First-principles data

compound & case & theory & remark & core-level C 1s binding energy (from the vacuum level of the adsorbate-free surface, calibrated to one measured line) [eV] \\
\hline
α-cristobalite SiO$_{2}$(101) slab terminated by 2.4 Me3SiO and 2.4 OH groups per nm² of surface & surface C atom (bonded to 3 H, and to C of the adsorbate; 2.0 Å below the adsorbate-free surface's top heavy atom) beside reacted hexafluorobutadiene (turned into C5H3F6 (with CH3 from the slab, on Si)), 0.61 nm⁻² coverage & HSE06 ΔSCF on r2SCAN+rVV10 geometries & its lab check passed, but had no case like this; one of several forms of this termination; other products may be lower & 289.72 \\